Q: What does spin-polarized r²SCAN+rVV10 on geometries relaxed without spin give for a shorted capacitor of polar (Pca21) Hf0.5Zr0.5O2 (001) between Ta-ended TaN(111) electrodes (8 cation planes thick, ordered alloy, rock-salt TaN strained to fit the film, abrupt single-domain model, polarization counted from cubic fluorite, with 1/2 H added for each outermost cation at its top interface, polarized toward the top interface) (remark: the same calculation in HSE06 missed its lab check; an electrode reconstructed)?
A: The electron barrier height for polarization directed away from the interface is 1.02 eV, the Schottky barrier for electrons ΦBn (P toward the contact) is 0.97 eV, the EF − EV at the interface that the polarisation points away from is 3.61 eV and the hole barrier Φh at the interface with positive bound polarization charge is 3.66 eV.

Task: estimate the LDA on r²SCAN+rVV10 geometries result for the Mo(110)/wz-Al0.67Sc0.33N(0001)/Mo(110) heterostructure under short-circuit conditions (8 cation planes thick, ordered alloy with zigzag chains of the rarer cation, bcc Mo strained to fit the film, abrupt single-domain model, with Sc in place of all the outermost cations at its top interface, polarized away from the top interface) (remark: the same calculation in HSE06 missed its lab check; carriers spilled into the film in r2SCAN+rVV10, so barriers and fields reflect a pinned band edge, not the interface).
Answer: electron barrier height for polarization directed away from the interface -0.46 eV, Schottky barrier for electrons ΦBn (P toward the contact) 1.29 eV, EF − EV at the interface that the polarisation points away from 3.40 eV and hole barrier Φh at the interface with positive bound polarization charge 1.65 eV